Simulation summary

CdHgZn2Te2Se2 (Pm)
functional: HSE
remark: doubtful: it includes the strain energy of another functional's geometry
energy of mixing ΔE_mix (reference states: CdHgZn2Te4 and CdHgZn2Se4, both in space group Pm): 12.70 meV/atom